Simulation summary

InAs₀.₄₃₇₅P₀.₅₆₂₅/In₀.₇₅Al₀.₂₅As₀.₂₅P₀.₇₅ heterojunction, pseudomorphic on InP(001) by HSE06 with spin–orbit coupling -> electron barrier from the first layer into the second 0.411 eV, hole barrier from the first layer into the second 0.246 eV, calculated first layer's gap 0.896 eV, calculated second layer's gap 1.55 eV